First-principles data

(100)-oriented Si slab with a 2×1 reconstruction and every dimer atom singly terminated by F, one impact of a neutral 50 eV Ar atom, incident along the normal, aimed at a point 0.1 Å from the highest Si atom, on a line that passes 0.59 Å from F 1.5 Å above the top and 0.10 Å from Si at the top, slab at 0 K by r²SCAN (remark: not checked against measurements; one trajectory, not a mean) → post-impact energy of the relaxed slab and all species leaving it, kinetic energy excluded, with respect to the original slab and the isolated projectile 3.82 eV